Calculated properties

amorphous Al2O3 with a surface fluorine density of 7.2 nm⁻², F atom (bonded to W; one of 3 alike) of intact adsorbed WF6, coverage 0.90 per nm² by r2SCAN ΔSCF on r2SCAN+rVV10 geometries (remark: not checked against measurements; one small patch, and a learned potential made the glass; the surface is metastable, as it has a lower form; a bond of the surface opens) -> initial-state part of the F 1s shift (relative to F bonded to W in gaseous WF6) 0.07 eV